{"formula": "OH-terminated monoclinic HfO2(-111) (2.3 terminal and 2.3 bridging OH nm⁻²)", "case": "reaction O-H* + HfCl4 → O-HfCl3* + HCl at a full inhibitor layer of aniline (bound by aniline + OH* → C6H6N* + H2O; 4.6 per nm²), less one molecule per cell,, 1.31 nm² supercell, gas pressure 10 Pa", "xc": "transition-state theory on rev-vdW-DF2//r2SCAN+rVV10", "remark": "not checked against measurements; with estimated vibrations", "log10 of the net rate per site in s⁻¹ at 150 °C, for this reaction in the absence of competing ones": -8.2, "log10 of the net rate per site in s⁻¹ at 250 °C, for this reaction in the absence of competing ones": -6.9, "log10 of the net rate per site in s⁻¹ at 350 °C, for this reaction in the absence of competing ones": -6.0}